Calculated properties

## CdSnO$_{2}$ (P4/nmm), at 3 GPa
r²SCAN results
volume: 18.9 Å³ per atom

## In$_{2}$NP (R-3m)
r²SCAN+D3(BJ) results
density of states within about 0.2 eV of the Fermi level: 0.254 states/eV per atom